## Cs1 I6 Li1 U1 (P-31c, no. 163)
r2SCAN+U results
magnetic moment: 0.0 μB/atom

## YbBi2O4Br (P4/mmm)
r2SCAN shifted to the HSE06 gap results
ordinary-ray index of refraction at a wavelength of 589 nm: 2.28
index of refraction along c at a wavelength of 589 nm: 2.19